Relaxed structures from a DFT study of AlH(CH3)2 adsorbed on Al/Rh-terminated RhAl(110) precovered with 11.9 F per nm²

They can include metastable forms and reference structures, such as a clean host or a free molecule. Learned potentials proposed many of the starting structures, and made any amorphous part.

A slab (Al33C2F12H7Rh32), relaxed in rev-vdW-DF2 with the first 32 atoms held:
86
Lattice="10.3569 0 0 -3.4523 9.7646 0 0 0 25" pbc="T T F"
Rh 0.863 1.221 6
Al 3.452 1.221 6
Rh 6.042 1.221 6
Al 8.631 1.221 6
Al 0 3.662 6
Rh 2.589 3.662 6
Al 5.178 3.662 6
Rh 7.768 3.662 6
Rh -0.863 6.103 6
Al 1.726 6.103 6
Rh 4.315 6.103 6
Al 6.905 6.103 6
Al -1.726 8.544 6
Rh 0.863 8.544 6
Al 3.452 8.544 6
Rh 6.042 8.544 6
Al 0 0 8.114
Rh 2.589 0 8.114
Al 5.178 0 8.114
Rh 7.768 0 8.114
Rh -0.863 2.441 8.114
Al 1.726 2.441 8.114
Rh 4.315 2.441 8.114
Al 6.905 2.441 8.114
Al -1.726 4.882 8.114
Rh 0.863 4.882 8.114
Al 3.452 4.882 8.114
Rh 6.042 4.882 8.114
Rh -2.589 7.324 8.114
Al 0 7.324 8.114
Rh 2.589 7.324 8.114
Al 5.179 7.324 8.114
Rh 0.863 1.186 10.192
Rh 6.039 1.222 10.222
Al 8.623 1.215 10.25
Rh 7.777 3.622 10.191
Al 0.005 3.652 10.17
Rh 2.609 3.665 10.163
Al 5.177 3.675 10.182
Rh -0.823 6.096 10.189
Al 1.718 6.088 10.213
Rh 4.294 6.143 10.216
Al 6.928 6.084 10.164
Al -1.71 8.538 10.197
Rh 0.859 8.566 10.206
Al 3.449 8.576 10.238
Rh 6.016 8.55 10.232
Al 3.407 1.246 10.288
Rh -0.751 2.44 12.119
Rh 0.981 4.73 12.099
Rh 6.158 4.872 12.082
Rh -2.492 7.162 12.086
Rh 4.244 2.587 12.187
Rh -0.889 9.678 12.193
Rh 2.542 7.296 12.26
Al 5.068 0.102 12.411
Rh 7.702 0.064 12.36
Al 5.115 7.316 12.498
Al 6.748 9.652 12.474
Al 7.008 2.52 12.59
Al 0.013 7.052 12.679
Al 3.478 4.979 12.821
F 0.954 0.387 13.716
F 6.373 8.039 13.652
F 8.303 3.455 13.846
Al 8.197 5.258 13.779
F 4.87 5.914 13.769
H 2.041 7.051 13.785
F 5.851 2.524 13.916
F 0.825 2.93 13.884
F -0.345 8.218 13.925
Al 2.516 2.592 14.049
F -0.39 5.6 13.959
F 1.684 9.759 14.26
Al 3.099 8.661 14.442
H 8.809 1.271 14.511
F 2.967 4.323 14.477
C 8.1 0.437 14.587
H 7.285 0.872 15.2
F 7.489 5.691 15.22
H 5.195 9.447 15.174
F 2.931 1.673 15.363
H 4.199 7.179 16.212
C 3.277 7.779 16.163
H 2.429 7.098 16.337
H 3.301 8.507 16.989

A slab (Al33C2F12H7Rh32), relaxed in rev-vdW-DF2 with the first 32 atoms held:
86
Lattice="10.3569 0 0 -3.4523 9.7646 0 0 0 25" pbc="T T F"
Rh 0.863 1.221 6
Al 3.452 1.221 6
Rh 6.042 1.221 6
Al 8.631 1.221 6
Al 0 3.662 6
Rh 2.589 3.662 6
Al 5.178 3.662 6
Rh 7.768 3.662 6
Rh -0.863 6.103 6
Al 1.726 6.103 6
Rh 4.315 6.103 6
Al 6.905 6.103 6
Al -1.726 8.544 6
Rh 0.863 8.544 6
Al 3.452 8.544 6
Rh 6.042 8.544 6
Al 0 0 8.114
Rh 2.589 0 8.114
Al 5.178 0 8.114
Rh 7.768 0 8.114
Rh -0.863 2.441 8.114
Al 1.726 2.441 8.114
Rh 4.315 2.441 8.114
Al 6.905 2.441 8.114
Al -1.726 4.882 8.114
Rh 0.863 4.882 8.114
Al 3.452 4.882 8.114
Rh 6.042 4.882 8.114
Rh -2.589 7.324 8.114
Al 0 7.324 8.114
Rh 2.589 7.324 8.114
Al 5.179 7.324 8.114
Rh 0.894 1.199 10.191
Al 3.439 1.228 10.23
Rh 6.078 1.216 10.22
Al 8.644 1.238 10.226
Al 0.023 3.645 10.17
Rh 2.612 3.68 10.213
Al 5.164 3.654 10.207
Rh 7.75 3.667 10.245
Rh -0.885 6.09 10.194
Al 1.687 6.106 10.206
Rh 4.273 6.131 10.182
Al 6.883 6.11 10.21
Al -1.702 8.514 10.198
Rh 0.905 8.543 10.174
Rh 6.006 8.566 10.177
Al 3.466 8.564 10.269
Rh -0.675 2.443 12.141
Rh 4.344 2.403 12.142
Rh 5.975 4.895 12.127
Rh 0.71 4.956 12.125
Rh 7.626 7.422 12.127
Rh -0.847 9.67 12.112
Rh 7.858 0.079 12.336
Rh 2.558 7.244 12.27
Al 0.025 0.046 12.484
Al 8.571 4.968 12.538
Al 5.155 7.343 12.528
Al 1.755 9.68 12.481
Al 7.014 2.47 12.609
Al 3.307 4.831 12.696
F 8.122 3.593 13.716
F 2.015 4.022 13.776
F -0.37 8.373 13.847
F 2.835 1.722 13.93
F 5.853 2.364 13.904
Al 0.222 6.745 13.864
H 2.527 6.943 13.87
Al 1.2 2.292 14.003
F 4.493 4.914 13.964
F -1.556 6.115 13.973
F 0.657 0.453 14.141
F 5.071 7.49 14.323
F 1.885 9.546 14.273
C 8.104 0.589 14.536
H 8.671 1.53 14.546
Al 3.464 8.517 14.623
H 7.215 0.866 15.134
H 5.324 9.701 15.119
F 0.316 2.776 15.33
F 0.768 6.305 15.373
C 3.209 8.08 16.497
H 2.934 7.023 16.617
H 2.404 8.683 16.943
H 4.136 8.255 17.065

A slab (Al33C2F12H7Rh32), relaxed in rev-vdW-DF2 with the first 32 atoms held:
86
Lattice="10.3569 0 0 -3.4523 9.7646 0 0 0 25" pbc="T T F"
Rh 0.863 1.221 6
Al 3.452 1.221 6
Rh 6.042 1.221 6
Al 8.631 1.221 6
Al 0 3.662 6
Rh 2.589 3.662 6
Al 5.178 3.662 6
Rh 7.768 3.662 6
Rh -0.863 6.103 6
Al 1.726 6.103 6
Rh 4.315 6.103 6
Al 6.905 6.103 6
Al -1.726 8.544 6
Rh 0.863 8.544 6
Al 3.452 8.544 6
Rh 6.042 8.544 6
Al 0 0 8.114
Rh 2.589 0 8.114
Al 5.178 0 8.114
Rh 7.768 0 8.114
Rh -0.863 2.441 8.114
Al 1.726 2.441 8.114
Rh 4.315 2.441 8.114
Al 6.905 2.441 8.114
Al -1.726 4.882 8.114
Rh 0.863 4.882 8.114
Al 3.452 4.882 8.114
Rh 6.042 4.882 8.114
Rh -2.589 7.324 8.114
Al 0 7.324 8.114
Rh 2.589 7.324 8.114
Al 5.179 7.324 8.114
Rh 0.863 1.185 10.192
Rh 6.039 1.222 10.222
Al 8.624 1.215 10.25
Rh 7.778 3.622 10.191
Al 0.005 3.652 10.17
Rh 2.609 3.664 10.163
Al 5.177 3.675 10.183
Rh -0.823 6.096 10.19
Al 1.718 6.087 10.212
Rh 4.294 6.144 10.215
Al 6.928 6.084 10.164
Al -1.71 8.538 10.197
Rh 0.859 8.566 10.206
Al 3.449 8.576 10.238
Rh 6.016 8.55 10.232
Al 3.408 1.245 10.288
Rh -0.751 2.441 12.119
Rh 0.983 4.729 12.1
Rh 6.157 4.873 12.083
Rh -2.492 7.162 12.086
Rh 4.242 2.588 12.188
Rh -0.888 9.677 12.193
Rh 2.542 7.295 12.259
Al 5.068 0.102 12.41
Rh 7.701 0.065 12.36
Al 5.114 7.317 12.499
Al 6.748 9.654 12.472
Al 7.008 2.52 12.59
Al 0.013 7.051 12.68
Al 3.479 4.979 12.823
F 0.955 0.389 13.714
F 6.372 8.041 13.652
F 8.303 3.458 13.844
Al 8.198 5.26 13.78
F 4.871 5.916 13.77
H 2.036 7.051 13.782
F 5.851 2.525 13.916
F 0.824 2.932 13.889
F -0.346 8.22 13.923
F -0.388 5.603 13.961
Al 2.515 2.594 14.052
F 1.685 9.758 14.259
Al 3.1 8.659 14.441
H 8.809 1.271 14.513
F 2.97 4.324 14.48
C 8.1 0.437 14.586
H 7.285 0.871 15.2
F 7.489 5.693 15.22
H 5.194 9.445 15.172
F 2.932 1.673 15.363
H 4.199 7.171 16.209
C 3.278 7.773 16.161
H 2.429 7.093 16.333
H 3.303 8.502 16.986

A slab (Al33C2F12H7Rh32), relaxed in rev-vdW-DF2 with the first 32 atoms held:
86
Lattice="10.3569 0 0 -3.4523 9.7646 0 0 0 25" pbc="T T F"
Rh 0.863 1.221 6
Al 3.452 1.221 6
Rh 6.042 1.221 6
Al 8.631 1.221 6
Al 0 3.662 6
Rh 2.589 3.662 6
Al 5.178 3.662 6
Rh 7.768 3.662 6
Rh -0.863 6.103 6
Al 1.726 6.103 6
Rh 4.315 6.103 6
Al 6.905 6.103 6
Al -1.726 8.544 6
Rh 0.863 8.544 6
Al 3.452 8.544 6
Rh 6.042 8.544 6
Al 0 0 8.114
Rh 2.589 0 8.114
Al 5.178 0 8.114
Rh 7.768 0 8.114
Rh -0.863 2.441 8.114
Al 1.726 2.441 8.114
Rh 4.315 2.441 8.114
Al 6.905 2.441 8.114
Al -1.726 4.882 8.114
Rh 0.863 4.882 8.114
Al 3.452 4.882 8.114
Rh 6.042 4.882 8.114
Rh -2.589 7.324 8.114
Al 0 7.324 8.114
Rh 2.589 7.324 8.114
Al 5.179 7.324 8.114
Rh 0.867 8.528 10.145
Rh 0.883 1.183 10.199
Al 3.445 1.195 10.219
Rh 6.005 1.219 10.187
Al 8.596 1.247 10.215
Rh 2.586 3.666 10.163
Al 5.192 3.672 10.163
Rh 7.782 3.688 10.211
Rh -0.827 6.073 10.174
Al 1.774 6.082 10.249
Rh 4.332 6.136 10.189
Al 6.904 6.111 10.197
Al -1.725 8.524 10.222
Al 3.478 8.609 10.234
Al 0.007 3.635 10.258
Rh 6.043 8.553 10.266
Rh 4.204 2.621 12.087
Rh 6.039 4.835 12.088
Rh 7.809 0.107 12.216
Rh -0.738 2.259 12.175
Rh 0.956 4.83 12.185
Rh -2.436 7.137 12.154
Rh 2.49 7.525 12.207
Rh -0.749 9.67 12.185
Al 0.026 7.244 12.393
Al 4.955 7.208 12.53
Al 1.763 2.409 12.553
Al 8.604 4.708 12.601
Al 6.901 9.564 12.635
Al 5.148 0.001 12.891
F 5.452 1.672 13.732
F 4.752 5.719 13.747
H 3.252 7.447 13.663
F 6.107 8.031 13.702
F 1.091 0.156 13.96
F 7.186 4.032 14.025
F -0.675 4.574 13.964
F 7.85 1.573 14.125
Al 3.556 4.231 14.056
F 2.289 2.847 14.297
F 1.65 9.23 14.618
H -0.714 7.287 14.719
Al 6.57 2.585 14.831
F 2.504 5.349 14.874
F 4.849 3.576 15.081
Al 1.978 7.365 15.116
C 0.06 7.037 15.472
H -0.151 6.017 15.815
H 4.389 7.71 16.024
H -0.14 7.746 16.298
F 6.726 2.34 16.454
C 3.374 7.681 16.451
H 3.209 8.644 16.958
H 3.369 6.887 17.215

A slab (Al33C2F12H7Rh32), relaxed in rev-vdW-DF2 with the first 32 atoms held:
86
Lattice="10.3569 0 0 -3.4523 9.7646 0 0 0 25" pbc="T T F"
Rh 0.863 1.221 6
Al 3.452 1.221 6
Rh 6.042 1.221 6
Al 8.631 1.221 6
Al 0 3.662 6
Rh 2.589 3.662 6
Al 5.178 3.662 6
Rh 7.768 3.662 6
Rh -0.863 6.103 6
Al 1.726 6.103 6
Rh 4.315 6.103 6
Al 6.905 6.103 6
Al -1.726 8.544 6
Rh 0.863 8.544 6
Al 3.452 8.544 6
Rh 6.042 8.544 6
Al 0 0 8.114
Rh 2.589 0 8.114
Al 5.178 0 8.114
Rh 7.768 0 8.114
Rh -0.863 2.441 8.114
Al 1.726 2.441 8.114
Rh 4.315 2.441 8.114
Al 6.905 2.441 8.114
Al -1.726 4.882 8.114
Rh 0.863 4.882 8.114
Al 3.452 4.882 8.114
Rh 6.042 4.882 8.114
Rh -2.589 7.324 8.114
Al 0 7.324 8.114
Rh 2.589 7.324 8.114
Al 5.179 7.324 8.114
Rh 6.015 8.552 10.138
Rh 0.821 1.22 10.18
Al 3.432 1.217 10.205
Rh 6.06 1.227 10.186
Al 8.639 1.265 10.198
Al 5.165 3.646 10.219
Al 0.002 3.686 10.238
Rh 2.565 3.674 10.22
Rh 7.768 3.664 10.178
Rh -0.875 6.133 10.179
Al 1.712 6.12 10.173
Rh 4.325 6.082 10.179
Al 6.939 6.116 10.213
Rh 0.828 8.569 10.22
Al 3.431 8.582 10.202
Al -1.761 8.543 10.285
Rh 6.089 4.836 12.1
Rh 0.809 5.02 12.12
Rh 2.603 7.378 12.108
Rh 2.44 0.175 12.217
Rh 4.226 2.389 12.165
Rh 9.412 2.61 12.176
Rh 7.565 7.423 12.234
Rh 4.552 9.764 12.22
Al 5.114 7.263 12.364
Al 3.407 4.774 12.486
Al 6.886 2.324 12.626
Al 0.181 7.812 12.721
Al 0.037 0.064 13.078
H 7.979 0.772 13.639
F 4.247 5.926 13.697
F -0.214 6.386 13.657
F 5.572 1.305 13.817
Al 2.197 2.17 13.831
Al 2.603 9.325 13.771
F 2.298 3.998 13.9
Al 8.666 4.336 13.914
F 0.416 1.849 13.976
F 7.684 5.76 13.97
F 7.25 3.188 14.25
F 0.922 8.769 14.213
F 6.477 9.287 14.784
F -0.687 4.144 15.228
F 2.841 1.67 15.285
F 3.472 9.012 15.294
H 5.401 6.527 15.933
Al 5.203 9.088 16.139
H 8.48 1.884 16.365
C 5.473 7.263 16.75
C 8.615 1.034 17.052
H 6.471 7.145 17.201
H 4.732 6.974 17.512
H 9.559 1.215 17.591
H 7.801 1.08 17.792

A slab (Al33C2F12H7Rh32), relaxed in rev-vdW-DF2 with the first 32 atoms held:
86
Lattice="10.3569 0 0 -3.4523 9.7646 0 0 0 25" pbc="T T F"
Rh 0.863 1.221 6
Al 3.452 1.221 6
Rh 6.042 1.221 6
Al 8.631 1.221 6
Al 0 3.662 6
Rh 2.589 3.662 6
Al 5.178 3.662 6
Rh 7.768 3.662 6
Rh -0.863 6.103 6
Al 1.726 6.103 6
Rh 4.315 6.103 6
Al 6.905 6.103 6
Al -1.726 8.544 6
Rh 0.863 8.544 6
Al 3.452 8.544 6
Rh 6.042 8.544 6
Al 0 0 8.114
Rh 2.589 0 8.114
Al 5.178 0 8.114
Rh 7.768 0 8.114
Rh -0.863 2.441 8.114
Al 1.726 2.441 8.114
Rh 4.315 2.441 8.114
Al 6.905 2.441 8.114
Al -1.726 4.882 8.114
Rh 0.863 4.882 8.114
Al 3.452 4.882 8.114
Rh 6.042 4.882 8.114
Rh -2.589 7.324 8.114
Al 0 7.324 8.114
Rh 2.589 7.324 8.114
Al 5.179 7.324 8.114
Rh 0.844 1.244 10.23
Al 3.455 1.215 10.17
Rh 6.024 1.234 10.178
Al 8.611 1.245 10.171
Rh 2.596 3.663 10.22
Rh 7.734 3.688 10.18
Rh -0.847 6.09 10.182
Al 1.726 6.124 10.184
Rh 4.342 6.09 10.22
Al 6.925 6.075 10.221
Al -1.729 8.521 10.189
Rh 0.869 8.541 10.158
Rh 6.043 8.52 10.234
Al 3.456 8.568 10.194
Al 5.213 3.646 10.282
Al -0.034 3.678 10.269
Rh 7.759 0.068 12.094
Rh -2.465 7.245 12.13
Rh 2.511 7.442 12.102
Rh -0.811 9.707 12.078
Rh 4.364 2.322 12.186
Rh 9.429 2.393 12.164
Rh 0.832 4.954 12.182
Al 3.511 4.83 12.345
Rh 5.986 4.939 12.352
Al 6.92 9.699 12.453
Al 1.579 2.407 12.567
Al 5.219 7.397 12.611
Al 5.209 -0.001 12.827
Al 0.066 7.366 12.881
F 0.749 1.013 13.733
Al 6.247 2.474 13.754
F 7.975 2.524 13.823
F 2.553 5.06 13.781
F 7.852 5.109 13.772
H 5.158 5.234 13.766
F 6.34 8.482 13.754
F 2.766 2.528 13.855
F 4.031 7.335 13.906
Al -0.808 4.871 14.01
F 0.661 8.83 14.023
F 6.097 0.74 14.335
F -0.477 6.61 14.493
F 5.898 3.252 15.332
F -0.425 3.962 15.351
Al 5.284 4.939 15.748
H 7.003 6.885 15.672
H 2.93 3.912 16.074
H 2.926 5.657 16.41
C 6.724 6.09 16.376
C 3.513 4.732 16.51
H 7.63 5.508 16.605
H 6.391 6.578 17.307
H 3.641 4.534 17.589

A slab (Al33C2F12H7Rh32), relaxed in rev-vdW-DF2 with the first 32 atoms held:
86
Lattice="10.3569 0 0 -3.4523 9.7646 0 0 0 25" pbc="T T F"
Rh 0.863 1.221 6
Al 3.452 1.221 6
Rh 6.042 1.221 6
Al 8.631 1.221 6
Al 0 3.662 6
Rh 2.589 3.662 6
Al 5.178 3.662 6
Rh 7.768 3.662 6
Rh -0.863 6.103 6
Al 1.726 6.103 6
Rh 4.315 6.103 6
Al 6.905 6.103 6
Al -1.726 8.544 6
Rh 0.863 8.544 6
Al 3.452 8.544 6
Rh 6.042 8.544 6
Al 0 0 8.114
Rh 2.589 0 8.114
Al 5.178 0 8.114
Rh 7.768 0 8.114
Rh -0.863 2.441 8.114
Al 1.726 2.441 8.114
Rh 4.315 2.441 8.114
Al 6.905 2.441 8.114
Al -1.726 4.882 8.114
Rh 0.863 4.882 8.114
Al 3.452 4.882 8.114
Rh 6.042 4.882 8.114
Rh -2.589 7.324 8.114
Al 0 7.324 8.114
Rh 2.589 7.324 8.114
Al 5.179 7.324 8.114
Rh 0.831 1.24 10.195
Al 3.43 1.228 10.246
Rh 6.039 1.223 10.159
Al 8.629 1.224 10.211
Rh 2.567 3.643 10.222
Rh 7.79 3.633 10.216
Al 0.003 3.675 10.229
Al 5.147 3.686 10.243
Rh -0.859 6.085 10.182
Al 1.747 6.117 10.171
Rh 4.35 6.105 10.19
Al 6.922 6.079 10.233
Al -1.687 8.544 10.196
Al 3.456 8.539 10.19
Rh 6.044 8.536 10.215
Rh 0.855 8.563 10.19
Rh 0.915 4.973 12.095
Rh -2.511 7.326 12.112
Rh 2.633 7.311 12.091
Rh 2.491 0.027 12.174
Rh 7.701 0.068 12.183
Rh 4.447 2.336 12.183
Rh 6.096 4.86 12.182
Rh -0.802 2.472 12.35
Al 10.278 0.017 12.365
Al 1.669 9.675 12.448
Al 6.942 2.428 12.497
Al 5.183 7.299 12.597
Al -1.59 4.943 12.716
Al 1.774 2.618 12.75
F 6.326 8.447 13.68
H -0.56 2.928 13.91
F 4.52 4.192 13.899
F -1.006 8.18 13.921
F 2.091 4.077 14.009
F -0.313 5.829 13.97
F 2.048 1.494 14.052
F 7.655 4.849 14.059
F 1.369 8.879 14.116
F 4.467 6.655 14.194
Al 8.591 1.522 14.49
H 5.992 2.813 14.514
F 2.013 6.516 14.569
Al 3.355 5.246 14.692
Al 0.373 7.393 14.673
C 6.77 2.199 15.002
H 6.249 1.313 15.404
H 0.17 0.362 15.748
H 7.093 2.839 15.847
C 9.486 0.634 15.972
F 3.483 5.027 16.323
F 0.17 7.451 16.309
H 5.496 9.487 16.277
H 9.494 1.318 16.838

A slab (Al32F12Rh32), relaxed in rev-vdW-DF2 with the first 32 atoms held:
76
Lattice="10.3569 0 0 -3.4523 9.7646 0 0 0 25" pbc="T T F"
Rh 0.863 1.221 6
Al 3.452 1.221 6
Rh 6.042 1.221 6
Al 8.631 1.221 6
Al 0 3.662 6
Rh 2.589 3.662 6
Al 5.178 3.662 6
Rh 7.768 3.662 6
Rh -0.863 6.103 6
Al 1.726 6.103 6
Rh 4.315 6.103 6
Al 6.905 6.103 6
Al -1.726 8.544 6
Rh 0.863 8.544 6
Al 3.452 8.544 6
Rh 6.042 8.544 6
Al 0 0 8.114
Rh 2.589 0 8.114
Al 5.178 0 8.114
Rh 7.768 0 8.114
Rh -0.863 2.441 8.114
Al 1.726 2.441 8.114
Rh 4.315 2.441 8.114
Al 6.905 2.441 8.114
Al -1.726 4.882 8.114
Rh 0.863 4.882 8.114
Al 3.452 4.882 8.114
Rh 6.042 4.882 8.114
Rh -2.589 7.324 8.114
Al 0 7.324 8.114
Rh 2.589 7.324 8.114
Al 5.179 7.324 8.114
Rh 0.884 1.219 10.192
Al 3.421 1.237 10.224
Rh 6.034 1.229 10.216
Al 8.653 1.218 10.187
Al 5.167 3.649 10.206
Rh 7.782 3.634 10.211
Al 0.021 3.657 10.227
Rh 2.579 3.705 10.185
Rh -0.864 6.089 10.167
Al 1.703 6.131 10.225
Rh 4.292 6.109 10.22
Al 6.903 6.09 10.192
Al -1.696 8.535 10.207
Al 3.457 8.545 10.195
Rh 6.067 8.518 10.197
Rh 0.877 8.56 10.182
Rh 6.127 4.811 12.127
Rh -2.502 7.221 12.102
Rh 2.636 7.327 12.15
Rh -0.884 9.727 12.141
Rh 4.442 9.72 12.099
Rh -0.693 2.368 12.156
Rh 4.302 2.427 12.161
Rh 0.704 5.036 12.178
Al 5.225 0.087 12.496
Al 6.928 2.443 12.521
Al 3.444 4.884 12.492
Al 5.219 7.28 12.538
Al 6.907 9.668 12.739
Al 8.615 4.772 12.826
F 6.362 1.141 13.721
F 2.294 4.221 13.723
F 4.499 5.947 13.723
F 1.673 8.604 13.725
F 8.042 3.205 13.821
F 6.237 8.122 13.839
F -0.84 8.112 13.916
F 2.821 1.822 13.959
Al 1.197 2.443 13.964
Al 0.024 6.619 14.064
F 0.569 0.667 14.281
F -1.454 5.6 14.453
F 0.439 3.166 15.255
F 1.082 6.471 15.328
